Al0.82Si0.18O1.59 glass by r²SCAN+rVV10 (remark: a learned potential made the glass) => average Al Born effective charge Z* 2.78 e, average O Born effective charge Z* -1.79 e, average Si Born effective charge Z* 3.16 e
Hf0.89Al0.11O1.94 glass by r²SCAN+rVV10 (remark: a learned potential made the glass) => average Al Born effective charge Z* 2.98 e, average Hf Born effective charge Z* 4.95 e, average O Born effective charge Z* -2.43 e